Al2Cu3Pd4(10-10) (space group P-3m1, #164) (10.9 Å film) was studied in DFT (r2SCAN), where its mean distance to the nearest neighbour equals 2.482 Å, its distance between the film's outermost nuclei equals 9.559 Å and its shortest distance between two atoms equals 2.381 Å.
Within AM05, Rh substituting for Al in Pt3Al (space group Pm-3m) (1 in 8) is found to have a density of states within about 0.4 eV of the Fermi level of 0.803 states/eV per atom.
Within vdW-DF-C09, a neutral P vacancy in Pt4InP (space group P4/mmm) (24-atom cell) is found to have a density of states within about 0.4 eV of the Fermi level of 0.435 states/eV per atom.
A (10-10) film of Mn2Fe3Al4 (about 14 Å thick (on the ordered crystal's own axes), with Si for the outermost Al) was studied in DFT (PBEsol), where its work function equals 4.37 eV.
A Va_As⁰ center in Ca2BaAs2O8 (space group R-3, #148) (26-atom cell, from the pure elements) was studied in DFT (r2SCAN) (remark: doubtful: the cell, or its vacuum, may be too small for this result), where its formation energy equals 9.30 eV.
Within r2SCAN+D3(BJ), a Rb_Sr center in SrHOI (space group C2/m, #12) (1 in 8) (remark: doubtful) is found to have a net spin moment of the cell of 0.267 μB and a largest spin moment on one atom of 0.108 μB.
Within DFT (LDA), the (010) surface of Hf3Rh2PdGaAl2 (space group Amm2) (18.6 Å film) is found to have a density of states within about 0.2 eV of the Fermi level of 0.652 states/eV per atom.
Ni3Pt2Fe3Mn2(110) (space group P4mm, #99) (3.7 Å film) was studied in r2SCAN+rVV10 (remark: not the ground state), where its net magnetic moment equals 2.13 μB/atom.
Within HISS, Tl2SeI4(101) (space group I4/mmm, #139) (11.7 Å film) is found to have a calculated band gap of 2.55 eV.
CuHfGe2(100) (space group P4/nmm, #129) (7.5 Å film) was studied in DFT (LDA), where its work function equals 4.63 eV.
Within N12, a Mo_Ti⁰ center (next to 4 Mo, 1 Ni and 9 Ti) in NiMoTi4 (space group P4/mmm, #123) (24-atom cell) is found to have a density of states within about 0.4 eV of the Fermi level of 1.358 states/eV per atom.
Within DFT (PBEsol), a Ge_Ga center in GaAgSc2 (space group P4/mmm, #123) (1 in 8) is found to have a substitution energy of -0.27 eV.
Hg substituting for In in Ba2InSbO6 (space group Fm-3m) (1 in 4) was studied in DFT (r2SCAN) (remark: doubtful), where its net spin moment of the cell equals 0.409 μB and its largest spin moment on one atom equals 0.062 μB.
Within hybrid DFT (HSE06), Al2Co3Ni (space group P4/mmm, #123) is found to have a net magnetic moment of 0.80 μB/atom.
Within DFT (PBEsol), AlCo3Hf2(10-10) (space group P6_3/mmc, #194) (4.3 Å film) is found to have a work function of 3.83 eV.
A neutral O interstitial in Ba2ZnN2 (space group I4/mmm) (25-atom cell, from the pure elements) was studied in DFT (PBEsol), where its formation energy equals -1.56 eV.
Within r2SCAN+SOC, Y2MgCa(110) (space group P4/mmm, #123) (7.9 Å film) is found to have a surface energy of 0.85 J/m2.
A Ga_Al center in Al2MgSe4 (space group P-42m, #111) (1 in 8) was studied in DFT (r2SCAN), where its substitution energy equals 0.82 eV.
Measurements on bulk GeO2 (hexagonal, quartz type, P3121) find a band gap of 6.6 eV. The (10-11) surface of α-quartz GeO2 (space group P3121) (3.4 Å film) was studied in HISS, where its calculated band gap equals 3.02 eV.
Within DFT (r2SCAN), AcCsTe2(11-20) (space group R-3m, #166) (7.2 Å film) is found to have an ionization energy of 3.99 eV.
Within BLYP, Ga4InPSb4(11-20) (space group R3m, #160) (4.3 Å film) is found to have an electron affinity of 3.32 eV.
NiPd3Fe4 (space group C2/m, #12) was studied in DFT (PBEsol) (remark: without LO-TO splitting), where its highest zone-center phonon frequency equals 278 cm-1.
Within DFT (PBEsol), a Va_Sn⁰ center (site 1 of 2) in Sn2Si6C7Ge (space group R3m, #160) (48-atom cell) is found to have a density of states within about 0.4 eV of the Fermi level of 0.169 states/eV per atom.
Within DFT (PBEsol), CuCoHf2Ge2 (space group P3m1, #156) is found to have an elastic constant C33 of 235.9 GPa, an elastic constant C44 of 104.7 GPa, a Poisson's ratio (Hill average) of 0.261, a longitudinal speed of sound in a polycrystal of 4.992 km/s, a transverse speed of sound in a polycrystal of 2.840 km/s and an elastic Debye temperature of 378.3 K.
Within LAK, Zr substituting for Sc in ScO2 (space group C2/m) (1 in 8) is found to have a net spin moment of the cell of 1 μB and a largest spin moment on one atom of 0.232 μB.
A Va_Sb⁰ center in SnCs2Sb2 (space group C2/c, #15) (30-atom cell) was studied in DFT (r2SCAN), where its net spin moment of the cell equals 1 μB and its largest spin moment on one atom equals 0.137 μB.
The (0001) surface of Pt2AuSn4 (space group R-3m) (9.2 Å film) was studied in BEEF-vdW, where its density of states within about 0.2 eV of the Fermi level equals 0.649 states/eV per atom.
Within DFT (PBEsol), Ni7HfAs2(100) (space group I4/mmm, #139) (5.6 Å film) is found to have a calculated band gap of 0.00 eV.
Within PBEsol+DMFT, a vanadium atom occupying a silicon lattice site in tetragonal SiS2 (space group I-42d, #122) (1 in 8) is found to have a largest lasting moment of a d shell in the paramagnet of 1.140 μB and a largest instantaneous moment of a d shell of 1.855 μB.
Within r2SCAN+SOC, a Va_Nb⁰ center in NbTa4VC6 (space group P3m1, #156) (48-atom cell) is found to have a density of states within about 0.4 eV of the Fermi level of 0.308 states/eV per atom.
Mn2SrC2(100) (space group I4/mmm, #139) (7.1 Å film) was studied in DFT (r2SCAN), where its surface energy equals 1.78 J/m2.
Within DFT (PBEsol), a H_i⁰ center in InZnCaBa (space group F-43m, #216) (32-atom cell) is found to have a density of states within about 0.4 eV of the Fermi level of 0.681 states/eV per atom.